Compound, Symmetry, Method, Remark, E_f [eV atom⁻¹]
CsAuS2O8, P-1, PBEsol, -, -1.33
Hf4Ni3Zn, P4/mmm, r2SCAN+rVV10, -, -0.34
caesium metaarsenite, P3_121, rMS-RPBEl, -, -1.31
AuMgF5, P-1, r2SCAN, -, -2.32
Zr2Hf2Se7Te, Pm, MACE-MPA-0+D3(BJ) (machine-learned potential), -, -1.30
MgPbSe2, P4/mmm, HSE06, doubtful: it includes the strain energy of another functional's geometry, -0.54
ZrTaSnTe6, Cm, optB86b-vdW, doubtful: it includes the strain energy of another functional's geometry, -0.43
Zn3Cd2S4Te, R3m, r2SCAN, -, -0.76
Mn3Ge, I4/mmm, vdW-DF-cx, doubtful: it includes the strain energy of another functional's geometry, -0.15
Gd2Au2In, P4/mbm, r2SCAN, -, -0.86
BiAg2LiSe4, I-4, r2SCAN, -, -0.34
Sr2PdGa3, P-6m2, BEEF-vdW, -, -0.58
AlPt2Hf, Fm-3m, r2SCAN+SOC, -, -1.04
Zn2AgSc, Fm-3m, LDA, -, -0.36
C4H4I2ZnN2, Imma, optB88-vdW, doubtful: it includes the strain energy of another functional's geometry, -0.18
PdMnO4, P2_1/c, r2SCAN, -, -1.24
Ca2GeS4, P2_1/m, r2SCAN, -, -1.54
PbCo2La2Ge3Si2, Cm, MACE-MPA-0 (machine-learned potential), -, -0.48
MgSr, Pm-3m, RPA@r2SCAN, -, -0.06
NiIrPt, P3m1, HSE06, doubtful, -0.06
SnHf4S10, C2/m, LDA, doubtful: it includes the strain energy of another functional's geometry, -1.50
SrGe2Te3, P-3m1, PET-OMat-S (machine-learned potential), -, -0.57
Tl3RbCs2I6, C2/m, HSE06, -, -1.26
CdSr2MnO5, Immm, PBEsol, not the ground state, -2.01